Calculated properties

We ran RPA, on RPBE's structures on the (111) surface of TmPt3 (space group Pm-3m) (sites: 2) and found that its ΔE_ads of CO at the RPA level is -1.54 eV.